DFT results

With HSE06, we obtain for alpha-CdSO₄ a calculated Eg of 5.23 eV.
With CAM-B3LYP, we obtain for Cs₂Hg₆S₇ in No. 102 (on the r2SCAN+rVV10 structure) a calculated smallest direct gap of 4.01 eV. Experiment gives it a band gap of 1.64 eV (direct).
Calculations on NaCl-type LaN with MACE-MPA-0 (a learned potential that was trained on PBE), at its own relaxed structure and not DFT's yield a ΔHf of -1.33 eV/atom. Experimentally, it has a formation enthalpy of -72 kcal/mol (298 K).
With r2SCAN, we obtain for δ-AlO(OH) in No. 31 a ΔHf of -2.48 eV/atom. Experiment gives Al2O3(H2O) (phase not stated) a formation enthalpy of -471 kcal/mol (298 K).